Compound	Space group	System	Theory	Result
WRh2Al3	P4/mmm	-	PET-OMat-S (machine-learned potential)	enthalpy of formation -0.65 eV/atom
Pt2Si	I4/mmm	-	vdW-DF-cx	bulk elastic modulus 220 GPa
Sn2AgNi3Sb	#8	+1.5% biaxial strain parallel to (100)	MACE-MPA-0 (machine-learned potential)	energy relative to the unstrained structure 2.957 meV/atom; average in-plane stress (σxx + σyy)/2 (tensile > 0) 1.751 GPa
Cu4Ni3Rh	#139	-	PBEsol	lowest optical phonon frequency at Γ (imaginary shown as negative) 126.8 cm^-1